Calculated properties

formula & system & method & remark & binding energy of the Co 2p3/2 photoemission line (zero at the Fermi level, calibrated using one measured line) [eV] \\
\hline
CoSi$_{2}$(111) (bare, Si-Co-Si termination) & surface Co atom (bonded to 7 Si, and to C of the adsorbate; 0.6 Å below the adsorbate-free surface's top heavy atom) beside intact adsorbed COS, coverage 0.91 per nm² & r²SCAN ΔSCF on r²SCAN+rVV10 geometries & its lab check passed, but had no case like this; its calibration, in a metal, may not carry over; at best metastable, as a reacted form is lower & 778.89 \\